Hf2ZrZn6 (P6/mmm) was studied in r2SCAN meta-GGA, where its EFG Vzz (Hf) equals -29.9 ×10²¹ V/m², its Hf-site field-gradient asymmetry parameter equals 0.00, its magnitude of the Hf quadrupole coupling constant equals 2437 MHz, its highest pure quadrupole resonance frequency of hafnium equals 522 MHz, its EFG Vzz (Zr) equals -12.0 ×10²¹ V/m² and its Zr-site field-gradient asymmetry parameter equals 0.00.